Relaxed structures from a DFT study of Mo on Si's site at the Si core of the basal 30° Shockley partial in SiC (P63mc)

They can include metastable forms and reference structures, such as a clean host or a free molecule. Learned potentials proposed many of the starting structures, and made any amorphous part.

The defect in the dipole's cell (C448MoSi447, charge +2), relaxed in r2SCAN:
896
Lattice="19.1785 -20.1684 -0.681 18.2296 20.1684 0.7312 0 0 12.3107" pbc="T T T"
C 20.706 -0.313 0.017
Si 11.869 0.265 0.048
Si 17.144 0.312 0.035
Si 20.812 -2.201 0.138
C 15.396 -0.329 0.09
C 17.271 -17.954 0.188
Si 20.84 -17.33 0.192
C 20.888 -15.441 0.247
C 20.895 -5.354 0.244
Si 19.101 -4.729 0.232
C 19.05 -2.834 0.162
C 24.425 -2.805 0.19
Si 15.49 -2.218 0.196
Si 26.192 -2.149 0.208
C 15.555 -15.428 0.288
Si 19.119 -14.805 0.259
C 19.141 -12.912 0.291
C 24.502 -12.927 0.313
Si 15.589 -12.28 0.327
Si 20.928 -12.289 0.291
C 15.593 -10.4 0.327
C 20.932 -10.398 0.303
Si 17.37 -9.769 0.303
Si 22.713 -9.765 0.323
C 17.361 -7.878 0.286
C 22.704 -7.863 0.317
Si 15.582 -7.258 0.301
Si 20.916 -7.246 0.285
C 15.562 -5.374 0.274
Si 13.781 -4.754 0.313
Si 24.464 -4.704 0.28
C 13.742 -2.862 0.277
Si 10.25 -2.317 0.338
C 13.807 -12.896 0.37
C 10.257 -10.388 0.431
C 26.287 -10.405 0.383
Si 12.037 -9.769 0.379
Si 28.07 -9.775 0.448
C 12.033 -7.89 0.358
Si 10.253 -7.282 0.419
Si 26.28 -7.222 0.391
C 10.249 -5.412 0.423
C 26.275 -5.305 0.359
C 28.065 -7.857 0.473
Si 8.479 -4.783 0.496
Si 29.893 -4.714 0.54
C 8.486 -2.906 0.535
C 31.671 -5.348 0.589
C 29.935 -2.803 0.594
Si 5 -2.221 0.648
Si 8.668 0.248 0.591
C 3.219 -2.844 0.662
Si 31.75 -2.195 0.683
C 5.074 -0.327 0.746
C 31.872 -0.293 0.833
Si 3.328 0.313 0.774
Si 35.428 0.327 0.835
C 3.426 2.203 0.87
Si 7.052 2.787 0.937
Si 30.155 0.372 0.958
C 8.848 2.115 0.989
C 30.202 2.255 1.036
Si 33.752 2.859 0.969
C 7.091 4.685 0.995
Si 5.305 5.337 0.963
Si 7.112 7.857 1.039
Si 10.699 5.295 1.121
Si 32.026 5.392 1.081
C 10.691 7.211 1.122
Si 28.478 2.987 1.162
C 28.49 4.832 1.173
C 26.709 7.3 1.237
Si 12.473 7.85 1.205
Si 28.486 7.913 1.179
C 12.465 9.754 1.213
Si 24.926 10.402 1.231
C 24.928 12.281 1.225
Si 12.473 12.916 1.243
C 24.998 2.252 1.329
C 12.498 4.684 1.259
C 23.183 4.753 1.329
Si 16.077 5.349 1.329
Si 21.401 5.375 1.348
Si 26.706 5.429 1.251
C 16.053 7.246 1.283
C 21.385 7.265 1.312
Si 17.828 7.876 1.305
Si 23.152 7.9 1.289
C 17.818 9.766 1.292
C 23.15 9.777 1.268
Si 14.249 10.387 1.26
Si 19.597 10.399 1.293
C 14.252 12.292 1.278
C 19.603 12.293 1.299
Si 17.828 12.914 1.306
Si 23.158 12.91 1.27
C 17.851 14.806 1.335
C 23.173 14.792 1.3
Si 16.083 15.437 1.333
Si 21.411 15.431 1.335
C 14.342 2.19 1.425
C 19.708 2.216 1.434
Si 12.524 2.785 1.355
Si 17.916 2.838 1.431
Si 23.216 2.868 1.382
C 17.867 4.726 1.361
C 16.128 17.337 1.389
Si 17.925 17.963 1.41
C 23.338 -0.3 1.539
Si 19.804 0.321 1.542
Si 25.057 0.354 1.46
C 18 19.86 1.487
C 18.06 -0.321 1.58
Si 14.452 0.299 1.603
C 19.933 -17.958 1.716
Si 18.175 -17.323 1.737
C 16.393 -2.845 1.735
C 21.726 -2.824 1.699
Si 18.147 -2.21 1.689
Si 23.491 -2.187 1.695
C 12.663 -0.351 1.696
C 18.218 -15.437 1.792
Si 16.454 -14.797 1.826
Si 21.796 -14.814 1.796
C 21.819 -12.916 1.828
Si 18.255 -12.286 1.835
Si 23.607 -12.296 1.85
C 18.26 -10.4 1.841
Si 20.039 -9.767 1.839
C 14.694 -7.879 1.849
C 20.03 -7.872 1.825
Si 18.246 -7.251 1.818
C 18.224 -5.364 1.782
C 23.578 -5.337 1.821
Si 16.439 -4.738 1.795
Si 21.776 -4.721 1.778
C 27.202 -2.721 1.817
Si 12.828 -2.233 1.809
C 16.472 -12.909 1.857
Si 12.925 -12.266 1.919
C 12.928 -10.394 1.91
C 23.609 -10.398 1.868
Si 14.703 -9.766 1.869
Si 25.392 -9.766 1.913
C 25.385 -7.851 1.919
Si 12.913 -7.262 1.885
Si 23.594 -7.236 1.861
C 12.894 -5.378 1.869
Si 11.113 -4.756 1.945
Si 27.186 -4.665 1.903
Si 9.364 -9.77 1.979
C 9.362 -7.897 1.964
Si 7.589 -7.274 2.024
Si 28.964 -7.234 2.03
C 7.597 -5.4 2.046
C 28.972 -5.321 2.045
C 11.067 -2.831 1.952
Si 5.838 -4.749 2.104
Si 7.666 -2.258 2.116
Si 29.042 -2.167 2.137
Si 32.584 -4.727 2.153
C 5.875 -2.856 2.162
C 32.63 -2.824 2.214
Si 2.35 -2.209 2.211
C 7.827 -0.367 2.194
Si 34.435 -2.202 2.257
C 2.419 -0.313 2.289
Si 0.672 0.321 2.311
Si 6.027 0.287 2.275
C 34.522 -0.304 2.357
Si 32.775 0.336 2.403
Si 27.623 0.554 2.392
C 6.126 2.174 2.443
Si 4.347 2.82 2.427
C 29.266 -0.291 2.458
C 32.848 2.224 2.495
C 4.395 4.713 2.486
Si 9.782 2.726 2.619
Si 31.104 2.878 2.578
C 9.792 4.645 2.624
C 31.128 4.757 2.62
Si 8.002 5.307 2.558
C 8.008 7.221 2.583
C 27.62 2.371 2.722
Si 29.372 5.428 2.704
C 29.377 7.298 2.71
Si 9.793 7.845 2.651
C 9.787 9.754 2.677
Si 11.569 10.387 2.743
Si 25.846 2.926 2.838
C 25.828 4.793 2.807
Si 13.396 5.328 2.799
C 13.376 7.231 2.759
C 24.044 7.283 2.825
Si 15.155 7.864 2.81
Si 20.493 7.886 2.849
Si 25.816 7.909 2.783
C 15.144 9.759 2.805
C 20.486 9.771 2.831
C 25.816 9.778 2.762
Si 16.926 10.393 2.828
Si 22.262 10.404 2.812
C 11.569 12.3 2.767
C 16.931 12.292 2.84
C 22.267 12.291 2.812
Si 15.154 12.912 2.827
Si 20.496 12.915 2.838
C 11.608 2.136 2.897
C 22.359 2.229 2.94
C 15.192 4.714 2.869
C 20.529 4.736 2.898
Si 18.744 5.362 2.893
Si 24.051 5.402 2.852
C 18.722 7.256 2.851
C 15.177 14.809 2.856
C 20.516 14.802 2.868
Si 18.751 15.435 2.884
C 18.793 17.33 2.939
C 26.052 -0.25 3.015
C 17.039 2.206 2.979
Si 15.239 2.824 2.952
Si 20.574 2.849 2.959
C 15.404 -0.334 3.134
C 20.701 -0.312 3.102
Si 17.148 0.311 3.093
Si 22.442 0.336 3.059
C 19.049 -2.834 3.243
Si 20.81 -2.201 3.218
C 17.274 -17.955 3.264
Si 20.842 -17.331 3.267
C 20.89 -15.442 3.324
Si 19.12 -14.805 3.336
C 15.562 -5.375 3.348
C 20.894 -5.354 3.323
Si 19.101 -4.729 3.311
C 13.742 -2.866 3.334
C 24.445 -2.791 3.265
Si 15.49 -2.221 3.261
Si 26.227 -2.128 3.285
Si 11.792 0.255 3.296
C 15.556 -15.431 3.363
C 13.808 -12.9 3.446
C 19.142 -12.912 3.368
C 24.5 -12.925 3.39
Si 15.588 -12.281 3.403
Si 20.928 -12.289 3.368
C 15.593 -10.401 3.402
C 20.932 -10.398 3.38
Si 17.37 -9.769 3.38
Si 22.713 -9.766 3.401
C 12.033 -7.891 3.436
C 17.362 -7.878 3.362
C 22.704 -7.864 3.395
Si 15.582 -7.258 3.378
Si 20.915 -7.246 3.363
C 26.28 -5.303 3.432
Si 13.782 -4.756 3.386
Si 24.473 -4.697 3.356
C 10.257 -10.388 3.509
C 26.287 -10.406 3.46
Si 12.036 -9.769 3.455
Si 28.07 -9.775 3.525
C 28.065 -7.859 3.549
Si 10.252 -7.283 3.488
Si 26.282 -7.22 3.466
C 10.247 -5.415 3.493
Si 8.476 -4.789 3.585
Si 29.893 -4.711 3.616
C 8.474 -2.916 3.646
Si 10.229 -2.315 3.598
C 31.671 -5.352 3.667
C 3.219 -2.844 3.733
C 29.935 -2.807 3.677
Si 5.001 -2.221 3.717
Si 31.75 -2.194 3.762
C 5.083 -0.327 3.789
Si 3.333 0.312 3.83
Si 8.594 0.263 3.84
C 31.864 -0.295 3.924
Si 35.434 0.324 3.907
C 3.429 2.202 3.945
Si 30.118 0.359 3.994
Si 7.038 2.802 4.021
Si 33.752 2.855 4.036
Si 5.302 5.342 4.041
C 8.813 2.138 4.085
C 30.21 2.242 4.113
C 7.083 4.695 4.074
Si 7.112 7.856 4.117
C 10.218 -0.506 4.16
Si 28.482 2.936 4.24
Si 10.701 5.295 4.196
Si 32.026 5.385 4.151
C 10.691 7.211 4.199
C 12.504 4.688 4.33
C 28.487 4.802 4.255
Si 26.71 5.421 4.327
C 26.71 7.295 4.315
Si 12.474 7.849 4.282
Si 28.486 7.913 4.256
C 12.465 9.753 4.291
C 23.15 9.777 4.346
Si 14.249 10.386 4.337
Si 24.926 10.403 4.308
C 24.929 12.282 4.301
Si 12.473 12.916 4.32
Si 23.159 12.91 4.346
C 25.002 2.262 4.404
Si 12.537 2.795 4.426
C 17.865 4.725 4.44
C 23.184 4.754 4.406
Si 16.076 5.348 4.407
Si 21.402 5.375 4.425
C 16.053 7.245 4.361
C 21.385 7.265 4.39
Si 17.828 7.876 4.383
Si 23.153 7.9 4.366
C 17.818 9.765 4.37
Si 19.597 10.399 4.371
C 14.253 12.291 4.356
C 19.603 12.292 4.377
Si 17.829 12.913 4.384
C 17.853 14.805 4.413
C 23.174 14.793 4.373
Si 16.084 15.435 4.41
Si 21.411 15.431 4.41
Si 25.11 0.375 4.518
C 14.358 2.192 4.497
C 19.705 2.215 4.513
Si 17.913 2.836 4.509
Si 23.22 2.869 4.457
C 16.132 17.333 4.468
Si 17.927 17.963 4.488
C 23.37 -0.291 4.604
Si 19.794 0.32 4.621
C 18.006 19.859 4.567
C 18.042 -0.32 4.66
Si 14.536 0.298 4.665
C 19.937 -17.96 4.793
Si 18.178 -17.325 4.811
C 16.382 -2.842 4.813
C 21.733 -2.821 4.774
Si 18.14 -2.209 4.767
Si 23.499 -2.179 4.766
C 12.848 -0.366 4.752
C 18.219 -15.438 4.869
Si 16.454 -14.798 4.901
Si 21.793 -14.81 4.874
C 16.472 -12.909 4.934
C 21.818 -12.914 4.906
Si 18.255 -12.286 4.913
Si 23.607 -12.296 4.928
C 18.259 -10.4 4.918
C 23.609 -10.398 4.946
Si 14.708 -9.773 4.946
Si 20.039 -9.768 4.916
C 14.705 -7.892 4.926
C 20.028 -7.872 4.903
Si 18.244 -7.251 4.896
Si 23.594 -7.236 4.936
C 12.927 -5.417 4.946
C 18.221 -5.363 4.86
C 23.58 -5.337 4.894
Si 16.434 -4.736 4.873
Si 21.779 -4.719 4.853
C 27.195 -2.735 4.897
Si 12.873 -2.26 4.883
Si 12.926 -12.267 4.994
C 12.929 -10.394 4.987
Si 25.393 -9.766 4.989
C 9.365 -7.89 5.043
C 25.386 -7.851 4.994
Si 12.93 -7.283 4.963
Si 11.153 -4.836 5.019
Si 27.184 -4.672 4.978
C 11.167 -3.007 5.021
Si 9.365 -9.767 5.056
Si 7.588 -7.275 5.103
Si 28.963 -7.238 5.105
C 7.589 -5.404 5.126
C 28.97 -5.33 5.119
Si 5.829 -4.755 5.183
Si 32.587 -4.732 5.226
C 5.843 -2.869 5.241
Si 7.602 -2.25 5.198
Si 29.018 -2.167 5.198
C 32.638 -2.831 5.29
Si 2.358 -2.209 5.289
Si 34.44 -2.204 5.332
C 7.615 -0.358 5.295
C 2.44 -0.313 5.365
C 34.534 -0.307 5.43
Si 0.684 0.319 5.386
Si 5.93 0.303 5.366
C 29.166 -0.27 5.492
Si 32.793 0.334 5.451
C 6.102 2.188 5.523
Si 4.337 2.832 5.507
C 32.855 2.221 5.569
Si 31.111 2.875 5.633
C 4.389 4.72 5.564
Si 8.004 5.308 5.635
Si 9.801 2.739 5.687
C 9.798 4.652 5.701
C 31.13 4.754 5.695
C 8.009 7.221 5.661
Si 9.794 7.844 5.729
C 27.596 2.36 5.797
Si 29.375 5.429 5.769
C 13.375 7.229 5.838
C 29.379 7.298 5.783
C 9.787 9.753 5.754
C 25.817 9.78 5.839
Si 11.57 10.386 5.82
C 11.569 12.298 5.845
C 10.244 -0.515 5.9
Si 25.833 2.931 5.913
C 15.191 4.713 5.949
C 25.826 4.795 5.887
Si 13.393 5.324 5.88
Si 24.049 5.403 5.929
C 18.722 7.255 5.929
C 24.044 7.284 5.903
Si 15.154 7.863 5.888
Si 20.493 7.886 5.926
Si 25.817 7.909 5.859
C 15.144 9.758 5.882
C 20.487 9.771 5.908
Si 16.926 10.392 5.906
Si 22.262 10.404 5.889
C 16.932 12.29 5.918
C 22.269 12.292 5.889
Si 15.155 12.91 5.904
Si 20.497 12.915 5.916
C 15.179 14.806 5.933
C 20.518 14.803 5.945
C 11.639 2.155 5.957
C 22.362 2.229 6.016
Si 15.235 2.823 6.033
Si 20.575 2.849 6.036
C 20.53 4.736 5.975
Si 18.745 5.361 5.97
Si 18.752 15.435 5.961
C 18.798 17.331 6.017
C 25.971 -0.283 6.084
Si 22.451 0.336 6.124
Si 27.609 0.547 6.115
C 17.036 2.206 6.061
C 15.395 -0.329 6.245
C 20.708 -0.312 6.173
Si 11.869 0.265 6.203
Si 17.143 0.312 6.19
C 17.276 -17.955 6.341
Si 20.841 -17.331 6.347
C 19.051 -2.834 6.317
C 24.43 -2.802 6.343
Si 20.813 -2.201 6.292
C 15.556 -15.432 6.44
C 20.889 -15.442 6.403
Si 19.119 -14.805 6.414
C 19.142 -12.912 6.446
Si 20.928 -12.289 6.446
C 17.361 -7.878 6.441
Si 20.916 -7.246 6.44
C 15.561 -5.374 6.429
C 20.895 -5.354 6.399
Si 19.102 -4.729 6.387
Si 24.466 -4.704 6.433
C 13.742 -2.862 6.433
Si 15.49 -2.218 6.351
Si 26.201 -2.153 6.354
C 13.807 -12.901 6.523
C 24.502 -12.928 6.468
Si 15.589 -12.282 6.482
C 15.592 -10.402 6.482
C 20.932 -10.398 6.458
C 26.287 -10.406 6.538
Si 12.037 -9.769 6.534
Si 17.37 -9.769 6.458
Si 22.713 -9.765 6.478
C 12.033 -7.891 6.514
C 22.705 -7.863 6.472
Si 15.582 -7.258 6.456
Si 26.281 -7.224 6.543
C 26.276 -5.308 6.509
Si 13.781 -4.754 6.469
Si 10.25 -2.317 6.493
C 10.258 -10.39 6.586
Si 28.07 -9.776 6.603
C 28.065 -7.859 6.628
Si 10.252 -7.282 6.575
C 10.249 -5.412 6.578
C 31.673 -5.356 6.742
Si 8.479 -4.783 6.652
Si 29.895 -4.725 6.679
C 8.486 -2.906 6.691
C 29.94 -2.823 6.727
Si 8.667 0.248 6.746
C 3.219 -2.844 6.818
Si 5 -2.221 6.804
Si 31.755 -2.205 6.823
C 5.074 -0.327 6.902
Si 3.328 0.313 6.929
C 31.889 -0.304 6.973
Si 35.44 0.325 6.976
Si 30.174 0.354 6.997
C 3.426 2.203 7.026
C 8.848 2.115 7.144
Si 7.052 2.786 7.092
Si 33.757 2.856 7.105
C 7.091 4.684 7.15
Si 5.305 5.337 7.118
C 30.208 2.238 7.177
Si 32.027 5.385 7.223
Si 7.112 7.856 7.194
Si 28.489 2.981 7.303
C 28.494 4.825 7.327
Si 10.699 5.294 7.277
C 10.691 7.211 7.278
Si 28.488 7.911 7.332
C 12.498 4.684 7.414
Si 26.709 5.426 7.403
C 16.053 7.246 7.439
C 26.71 7.297 7.392
Si 12.473 7.849 7.36
Si 23.153 7.899 7.443
C 12.465 9.753 7.369
C 17.818 9.766 7.447
C 23.15 9.776 7.424
Si 14.25 10.385 7.415
Si 19.597 10.399 7.448
Si 24.926 10.402 7.386
C 14.254 12.289 7.433
C 24.928 12.281 7.38
Si 12.474 12.912 7.397
Si 23.158 12.91 7.426
C 24.999 2.252 7.483
Si 12.524 2.785 7.51
Si 23.215 2.869 7.536
C 17.867 4.726 7.517
C 23.184 4.753 7.484
Si 16.077 5.349 7.484
Si 21.401 5.375 7.503
C 21.385 7.265 7.468
Si 17.828 7.876 7.461
C 19.603 12.293 7.454
Si 17.829 12.913 7.461
C 17.852 14.805 7.491
C 23.173 14.792 7.455
Si 16.084 15.434 7.486
Si 21.411 15.431 7.49
C 16.132 17.333 7.546
Si 25.058 0.357 7.608
C 14.341 2.19 7.58
C 19.707 2.216 7.589
Si 17.916 2.838 7.586
Si 17.928 17.962 7.565
C 18.009 19.859 7.643
C 18.059 -0.322 7.734
C 23.343 -0.301 7.693
Si 19.803 0.321 7.696
Si 18.147 -2.21 7.844
Si 23.493 -2.188 7.848
Si 14.451 0.299 7.758
C 19.933 -17.959 7.872
Si 18.176 -17.324 7.89
C 18.217 -15.438 7.947
C 18.224 -5.364 7.937
Si 16.439 -4.738 7.95
Si 21.776 -4.721 7.932
C 16.393 -2.846 7.89
C 21.728 -2.824 7.854
C 12.663 -0.351 7.851
Si 16.454 -14.798 7.979
Si 21.796 -14.814 7.951
C 16.472 -12.911 8.011
C 21.819 -12.916 7.983
Si 18.255 -12.286 7.99
Si 23.607 -12.296 8.005
C 18.26 -10.401 7.996
C 23.609 -10.398 8.023
Si 14.703 -9.767 8.024
Si 20.039 -9.767 7.994
C 14.694 -7.879 8.004
C 20.03 -7.872 7.98
Si 12.913 -7.263 8.041
Si 18.246 -7.252 7.973
Si 23.594 -7.236 8.016
C 12.894 -5.378 8.024
C 23.579 -5.337 7.975
C 27.185 -2.744 7.968
Si 12.828 -2.233 7.964
Si 12.926 -12.268 8.073
C 12.928 -10.396 8.064
Si 9.364 -9.77 8.133
Si 25.392 -9.766 8.067
C 9.362 -7.897 8.119
C 25.386 -7.852 8.073
Si 11.113 -4.756 8.1
Si 27.176 -4.683 8.055
C 11.067 -2.831 8.107
Si 7.589 -7.274 8.179
Si 28.963 -7.238 8.184
C 7.597 -5.4 8.201
C 28.971 -5.321 8.196
Si 29.012 -2.244 8.233
Si 5.838 -4.749 8.26
Si 32.582 -4.735 8.303
C 5.875 -2.856 8.317
Si 7.666 -2.258 8.272
C 7.826 -0.367 8.35
C 32.629 -2.824 8.366
Si 2.351 -2.209 8.367
Si 34.442 -2.204 8.409
C 2.42 -0.313 8.445
Si 6.027 0.287 8.431
C 29.23 -0.364 8.478
C 34.538 -0.306 8.505
Si 0.674 0.32 8.466
Si 32.808 0.343 8.504
Si 27.594 0.557 8.561
C 6.126 2.175 8.598
C 32.854 2.221 8.645
Si 4.347 2.82 8.583
C 4.395 4.713 8.641
Si 31.116 2.879 8.692
Si 8.002 5.307 8.713
C 8.008 7.221 8.739
Si 9.782 2.726 8.774
C 9.792 4.645 8.78
C 31.129 4.753 8.773
Si 9.793 7.845 8.806
C 9.787 9.754 8.833
C 27.627 2.371 8.867
Si 29.373 5.427 8.854
C 13.376 7.231 8.915
C 29.378 7.296 8.864
Si 25.816 7.908 8.937
C 25.816 9.778 8.917
Si 11.569 10.386 8.898
C 11.568 12.299 8.923
Si 25.837 2.926 8.991
C 15.192 4.714 9.024
C 25.831 4.791 8.962
Si 13.396 5.328 8.955
Si 18.744 5.362 9.048
Si 24.05 5.401 9.007
C 18.722 7.256 9.007
C 24.045 7.282 8.981
Si 15.155 7.864 8.966
Si 20.493 7.886 9.004
C 15.144 9.759 8.961
C 20.486 9.771 8.986
Si 16.926 10.393 8.983
Si 22.262 10.404 8.967
C 16.931 12.292 8.995
C 22.267 12.291 8.967
Si 15.154 12.911 8.981
Si 20.496 12.915 8.994
C 15.176 14.809 9.011
C 20.516 14.802 9.023
Si 18.751 15.435 9.039
C 11.608 2.136 9.052
C 17.039 2.206 9.134
C 22.357 2.229 9.094
Si 15.239 2.824 9.108
Si 20.572 2.849 9.114
C 20.528 4.736 9.053
C 18.794 17.33 9.096
C 26.049 -0.256 9.172
Si 17.148 0.311 9.248
Si 22.437 0.335 9.211
C 15.404 -0.334 9.289
C 20.698 -0.312 9.254
C 17.272 -17.954 9.42
Si 20.842 -17.331 9.424
C 19.049 -2.834 9.397
C 24.443 -2.792 9.421
Si 15.49 -2.221 9.416
Si 20.809 -2.201 9.372
Si 26.221 -2.137 9.441
C 15.555 -15.431 9.518
C 20.889 -15.442 9.48
Si 19.119 -14.806 9.491
C 19.142 -12.912 9.524
C 24.5 -12.924 9.546
Si 20.928 -12.289 9.524
C 20.932 -10.398 9.535
Si 17.37 -9.769 9.535
C 17.362 -7.878 9.517
Si 15.582 -7.258 9.533
Si 20.915 -7.246 9.518
C 15.562 -5.375 9.503
C 20.894 -5.355 9.478
Si 13.782 -4.756 9.541
Si 19.101 -4.729 9.466
Si 24.469 -4.699 9.512
C 13.742 -2.866 9.49
Si 11.792 0.255 9.452
C 13.807 -12.901 9.6
Si 15.589 -12.282 9.558
C 15.593 -10.402 9.557
C 26.287 -10.405 9.616
Si 12.037 -9.769 9.61
Si 22.713 -9.766 9.556
C 12.033 -7.891 9.591
C 22.704 -7.864 9.55
Si 10.252 -7.284 9.643
Si 26.28 -7.225 9.622
C 10.247 -5.415 9.648
C 26.276 -5.308 9.589
C 10.257 -10.387 9.664
Si 28.07 -9.776 9.681
C 28.065 -7.858 9.706
Si 8.476 -4.789 9.74
C 31.667 -5.346 9.822
Si 29.886 -4.721 9.77
C 8.474 -2.916 9.801
C 29.914 -2.789 9.825
Si 10.229 -2.315 9.754
C 3.22 -2.844 9.889
Si 5.001 -2.221 9.873
Si 31.745 -2.232 9.906
C 5.083 -0.327 9.945
Si 3.332 0.312 9.986
Si 8.595 0.263 9.996
C 31.903 -0.291 10.052
Mo 30.027 0.3 10.145
Si 35.434 0.328 10.062
C 3.429 2.202 10.101
C 8.813 2.139 10.24
Si 7.038 2.802 10.177
Si 33.753 2.857 10.191
C 7.083 4.695 10.229
Si 5.302 5.342 10.197
C 10.219 -0.506 10.316
C 30.222 2.287 10.279
Si 32.027 5.386 10.306
Si 7.112 7.856 10.272
Si 28.451 2.951 10.405
C 28.49 4.807 10.412
Si 10.701 5.295 10.351
C 10.691 7.211 10.354
Si 12.474 7.849 10.437
Si 28.487 7.914 10.411
C 12.465 9.753 10.447
C 12.504 4.688 10.485
Si 26.705 5.424 10.484
C 16.053 7.245 10.517
C 21.385 7.265 10.545
C 26.711 7.296 10.47
Si 17.828 7.876 10.539
Si 23.152 7.9 10.521
C 17.818 9.766 10.525
C 23.15 9.777 10.501
Si 14.249 10.387 10.492
Si 19.597 10.399 10.526
Si 24.926 10.403 10.463
C 14.251 12.293 10.511
C 19.603 12.293 10.532
C 24.929 12.282 10.457
Si 12.471 12.915 10.476
Si 17.828 12.914 10.539
Si 23.159 12.91 10.501
C 23.174 14.793 10.528
C 24.999 2.261 10.556
Si 12.537 2.795 10.582
Si 23.216 2.869 10.611
C 17.865 4.725 10.595
C 23.183 4.754 10.561
Si 16.076 5.348 10.563
Si 21.401 5.376 10.58
C 17.851 14.806 10.569
Si 16.083 15.436 10.565
Si 21.411 15.432 10.565
C 16.129 17.336 10.624
Si 17.927 17.963 10.644
Si 25.092 0.371 10.673
C 14.358 2.192 10.652
C 19.705 2.215 10.668
Si 17.913 2.836 10.665
C 18.003 19.86 10.725
C 18.041 -0.32 10.815
C 23.357 -0.292 10.752
Si 14.537 0.298 10.82
Si 19.793 0.32 10.776
C 19.935 -17.959 10.949
C 21.731 -2.822 10.929
Si 18.14 -2.209 10.923
Si 23.496 -2.18 10.923
C 12.848 -0.366 10.908
Si 18.176 -17.324 10.969
C 18.217 -15.438 11.025
Si 21.793 -14.81 11.029
C 18.221 -5.364 11.016
Si 16.434 -4.736 11.028
Si 21.778 -4.72 11.009
C 16.382 -2.842 10.969
Si 12.873 -2.26 11.038
Si 16.453 -14.798 11.059
C 16.471 -12.909 11.089
C 21.817 -12.914 11.061
Si 18.255 -12.286 11.068
Si 23.607 -12.296 11.083
C 12.929 -10.394 11.142
C 18.259 -10.4 11.074
C 23.609 -10.398 11.102
Si 14.708 -9.772 11.102
Si 20.039 -9.768 11.072
Si 25.392 -9.766 11.146
C 14.705 -7.892 11.081
C 20.028 -7.872 11.058
Si 12.93 -7.283 11.118
Si 18.244 -7.251 11.051
Si 23.594 -7.236 11.092
C 12.927 -5.417 11.101
C 23.579 -5.338 11.05
Si 27.175 -4.679 11.137
C 27.179 -2.743 11.055
Si 12.926 -12.265 11.151
Si 9.365 -9.766 11.212
C 9.365 -7.889 11.198
C 25.386 -7.851 11.152
Si 11.153 -4.836 11.174
C 11.167 -3.007 11.176
Si 7.588 -7.275 11.258
Si 28.963 -7.237 11.263
C 7.589 -5.404 11.281
C 28.969 -5.321 11.278
Si 5.829 -4.755 11.338
Si 32.583 -4.731 11.384
C 5.843 -2.869 11.397
C 32.627 -2.818 11.444
Si 7.603 -2.25 11.354
Si 2.357 -2.209 11.445
Si 28.986 -2.212 11.38
C 7.615 -0.357 11.45
Si 34.436 -2.201 11.488
C 2.438 -0.313 11.521
Si 0.681 0.32 11.544
Si 5.93 0.303 11.522
C 34.521 -0.302 11.583
Si 32.789 0.359 11.655
C 6.102 2.189 11.679
C 32.849 2.233 11.729
Si 4.337 2.832 11.663
C 4.389 4.721 11.719
C 29.091 -0.306 11.755
Si 9.801 2.739 11.842
Si 31.116 2.902 11.835
Si 8.004 5.308 11.79
C 8.009 7.221 11.817
C 9.798 4.652 11.857
C 31.13 4.769 11.857
Si 29.373 5.436 11.933
C 29.378 7.302 11.939
Si 9.794 7.844 11.884
C 9.787 9.754 11.91
C 27.589 2.372 11.953
C 25.822 4.8 12.042
Si 13.394 5.324 12.036
C 13.375 7.229 11.993
Si 15.154 7.864 12.043
Si 25.816 7.91 12.015
C 15.143 9.759 12.038
C 25.817 9.781 11.994
Si 11.569 10.387 11.976
Si 22.262 10.405 12.044
C 11.568 12.3 12.001
C 22.268 12.293 12.045
C 10.245 -0.515 12.055
C 11.639 2.154 12.112
Si 25.824 2.938 12.069
C 15.191 4.713 12.105
C 20.53 4.736 12.13
Si 18.745 5.362 12.125
Si 24.046 5.406 12.085
C 18.722 7.256 12.084
C 24.043 7.285 12.058
Si 20.493 7.886 12.081
C 20.487 9.771 12.064
Si 16.926 10.393 12.061
C 16.93 12.292 12.073
Si 15.153 12.912 12.06
Si 20.496 12.916 12.071
C 15.176 14.811 12.088
C 20.517 14.803 12.101
Si 18.752 15.436 12.117
C 25.929 -0.291 12.219
C 17.037 2.206 12.217
C 22.361 2.229 12.171
Si 15.235 2.823 12.188
Si 20.575 2.849 12.191
C 18.797 17.332 12.173
Si 22.449 0.336 12.28
Si 27.529 0.571 12.36
